DFT results

## Sr3CrN3 (space group P63/m), (0001) surface, 7.8 Å film
DFT-PBEsol results
remark: doubtful: a reported test of magnetic order or of stability may not show what is said of it
density of states within about 0.2 eV of the Fermi level: 0.338 states/eV per atom

## Ni2AsBi (space group P-6m2)
DFT-PBEsol results
density of states within about 0.2 eV of the Fermi level: 0.607 states/eV per atom
mean Fermi velocity: 5.633 10⁵ m/s
shear modulus (Hill average): 34.00 GPa
Young's modulus (Hill average): 93.45 GPa
elastic constant C11: 169.9 GPa
elastic constant C12: 101.5 GPa

## orthorhombic InGaAl₂As₂Sb₂ (space group Fmm2)
GW (G0W0@PBE) results
calculated band gap: 0.8 eV

## antifluorite Li₂O, (111)-oriented surface, t_film = 7.9 Å
RPBE results
ionization potential: 3.7 eV

## loellingite FeAs₂, (010)-oriented surface, t_film = 17.6 Å
DFT (LDA) results
remark: doubtful
surface energy: 1.7 J/m²

## ScNbSi2 (space group Pmc21), neutral Si vacancy (next to 4 Nb, 3 Sc and 2 Si), 32-atom cell, from the pure elements
PET-MAD-S 1.6 (machine-learned potential) results
formation energy: 2.3 eV

## tetragonal CdAl₂S₄ (space group I4₁/amd), P_{S}, 1-in-16 replacement
DFT-PBEsol results
lattice constant a: 7.231 Å
lattice constant c: 10.35 Å
mean distance from the doped site to its 4 nearest neighbours: 2.445 Å
change in volume per atom: 0.409 %

## YInSSe₂, free-standing 2D crystal
DFT-PBEsol results
remark: doubtful
electron affinity: 5.3 eV

## hexagonal Ta₂NbP₃ (space group P6̄2m)
PET-OMat-S (machine-learned potential) results
lowest optical phonon at the zone centre (negative if imaginary): 138.1 cm⁻¹

## trigonal In₂Ga₉GeAs₁₂ (space group P3m1), long dopant–dopant distance
r2SCAN+D3(BJ) results
remark: doubtful: it includes the strain energy of another functional's geometry
interaction energy of the pair (negative for attraction): -0.040 eV

## marcasite-type OsP2 (space group Pnnm), (010) surface, 11.8 Å film
LAK results
ionization potential: 5.6 eV

## L12 HfAl₃ (space group Pm3̄m)
DFT (r2SCAN) results
calculated band gap: 0.0 eV
experiment: HfAl3 (I4/mmm): band gap 0 eV (metallic, no gap)

## orthorhombic HfZrS₃O (space group Amm2), N_{O}, 1-in-4 replacement
DFT-PBE results
remark: doubtful
density of states within about 0.4 eV of the Fermi level: 0.173 states/eV per atom

## rhombohedral ScZnInO₄ (space group R3m), (112̄0)-oriented surface, t_film = 8.5 Å
DFT-PBEsol results
mean distance to the nearest neighbour: 1.991 Å
distance between the film's outermost nuclei: 6.986 Å
shortest distance between two atoms: 1.883 Å

## γ-SnF2 (space group P41212), (001) surface, 6.2 Å film
hybrid DFT (HSE06) results
remark: doubtful: the step to a band edge, which was taken from another method's bands, may not hold here
calculated band gap: 4.0 eV

## monoclinic Sn₆Ge₃PbSi₂ (space group C2)
DFT-PBE results
density of states within about 0.4 eV of the Fermi level: 0.098 states/eV per atom

## ordered Mg₀.₇₅Cd₀.₂₅, thin (111)-oriented layer, film thickness ~13 Å
RPBE results
work function: 3.3 eV

## orthorhombic FeNiB₂ (space group Pmc2₁), (010)-oriented surface, t_film = 7.8 Å
DFT (r2SCAN) results
density of states within about 0.2 eV of the Fermi level: 0.313 states/eV per atom
spin polarisation near the Fermi level: -25.21 %
largest spin moment on one atom: 1.891 μB

## rhombohedral NaBiSe₂ (space group R3m), neutral Se_{Bi}, 32-site supercell, all Δμ = 0 relative to the elemental phases
MACE-MPA-0 (machine-learned potential) results
formation energy: 1.4 eV

## GeI2, neutral I-on-Ge antisite in a sheet, 36-atom cell
DFT-PBE results
ionization potential: 5.7 eV

## orthorhombic TiCoNi₂Al₂ (space group Amm2), (010)-oriented surface, t_film = 6.2 Å
DFT-PBEsol results
density of states within about 0.2 eV of the Fermi level: 0.676 states/eV per atom

## orthorhombic ordered GaP₀.₇₅As₀.₂₅ (space group Amm2), neutral V_{P} (site 2 of 2), 32-atom host supercell
PBEsol0 results
calculated widest gap near the Fermi level: 0.876 eV
calculated gap between filled and empty levels: 0.000 eV
experiment: GaP0.75As0.25 (alloy, F-43m): band gap 2.12 eV (300 K, indirect, single-crystal epitaxial film, optical measurement)

## MgYTl (space group P-62m), (10-10) surface, 13.1 Å film
DFT (LDA) results
work function: 3.2 eV

## rhombohedral Ga₂NAs (space group R3m), (112̄0)-oriented surface, t_film = 3.6 Å
DFT-PBEsol results
electron affinity: 3.5 eV